First-principles data

When the vacancy-vacancy pair (V_O–V_O) in monoclinic hafnium oxide (charge +1, spin 1/2, on the O site with 4 Hf at a mean 2.20 Å and the O site with 3 Hf at a mean 2.08 Å, about C1 symmetry, nucleus: O with 3 Hf at 2.05 to 2.10 Å, 3.64 Å from the atom with the most spin) is calculated with r2SCAN on HSE06 geometries, the C_Q(¹⁷O) is 0.84 MHz and the integrated spin magnetization in the atom's Voronoi volume is 0.034 electrons.
When a substitutional Fe impurity at the Si site in α-quartz silica (charge -1, spin 5/2, about C2 symmetry, nucleus: O with 1 Si at 1.58 Å and 1 Fe at 1.83 Å, 1.83 Å from the atom with the most spin, mean of 2 alike) is calculated with r2SCAN on HSE06 geometries, the C_Q(¹⁷O) is -2.94 MHz and the integrated spin magnetization in the atom's Voronoi volume is 0.186 electrons.
When the H-Mg pair (Hᵢ–Mg_Al) in alpha-alumina (charge -1, spin 1/2, about C3 symmetry, nucleus: O with 3 Al at 1.82 to 1.91 Å and 1 Mg at 1.99 Å, 2.1 Å from the atom with the most spin, mean of 3 alike) is calculated with PBEsol on HSE06 geometries (remark: this charge is never the stable one; the sign means little, as η is near 1), the C_Q(¹⁷O) is 1.99 MHz.